Calculated properties

Formula & Symmetry & Case & Functional & Remark & Result \\
\hline
RbSc$_2$Cl$_7$ & Cmmm & -3% biaxial strain in the (001) plane & DFT-PBEsol & - & strain energy per atom 16.03 meV per atom; mean in-plane normal stress in the tension-positive convention -3.580 GPa \\
RbKBr2F2 & Cmcm & - & MS2 & - & computed lowest direct bandgap 2.832 eV \\
VPtGa & P-62m & - & DFT-r2SCAN & doubtful & DOS within ~0.2 eV of E$_F$ 0.820 states/eV per atom \\
TaPt$_2$ & Cmcm & +1.5% uniaxial strain along [100] & DFT-HSE06 & - & computed band-gap energy 0.00 eV \\
ZnInAlSe$_3$S & P1 & - & PET-OMAD-S (machine-learned potential) & - & G$_{VRH}$ 21.30 GPa; Hill Young's modulus E$_H$ 53.71 GPa; Γ-point frequency of the computational cell's topmost phonon branch 409.4 cm^-1; mixing energy relative to ZnInAlS$_4$ and ZnInAlSe$_4$ in the I-4 structure 2.675 meV per atom; Poisson's ratio (Hill) 0.261; longitudinal acoustic velocity (polycrystalline average) 3.775 km s⁻¹ \\
In3GaTeS3 & Pm & - & DFT (LDA) & doubtful: it relaxed to a cell whose proportions differ from the given one's by over 8% & formation energy per atom -0.49 eV per atom \\
BeHgZnTe$_3$ & Imm2 & - & DFT-r2SCAN & without LO-TO splitting & highest Γ-point phonon frequency 439 cm^-1 \\
Hg$_2$SiSeS$_3$ & P1 & - & DFT-HSE06 & - & computed band-gap energy 1.98 eV \\